hybrid DFT (HSE06) gives a neutral Pd-on-La antisite in La3IrPd2Sn3 [P-62m] (27-atom cell, from the pure elements) (remark: doubtful: it includes the strain energy of another functional's geometry) a defect formation energy of 2.89 eV. SevenNet-l3i5 (machine-learned potential) predicts that neutral Va_Se (site 2 of 2) in Mo3VS6Se2 [#8] (relative to the pure elements, supercell of 24 atoms) (remark: doubtful: it includes the strain energy of another functional's geometry) has a defect formation energy of 2.22 eV. DFT (r2SCAN) predicts that a neutral Zr vacancy in ZrCuSi2 [P4/nmm] (32-atom cell, from the pure elements) has a defect formation energy of 5.06 eV. r²SCAN+D3(BJ)-ATM gives neutral v_Zr in Zr2Nb5C3 [#166] (relative to the pure elements, supercell of 40 atoms) a defect formation energy of 2.83 eV.